DFT results

formula  space group  method  r2SCAN mean spin splitting at E_F [meV]
Hf₂H  P3m1  r²SCAN with spin-orbit coupling  75
ZrPdBi  F-43m  r²SCAN with spin-orbit coupling  158
Bi₃Pt₂Li  P4̄m2  r²SCAN with spin-orbit coupling  163
HfSiTe  P4/nmm  symmetry alone (an inversion centre)  0.000
BiAu₃Ca₂  Pmm2  r²SCAN with spin-orbit coupling  82
TlAu₃Ge  Amm2  r²SCAN with spin-orbit coupling  87
OsBaGe₃  I4mm  r²SCAN with spin-orbit coupling  145
padmaite (PdBiSe)  -  r²SCAN with spin-orbit coupling  53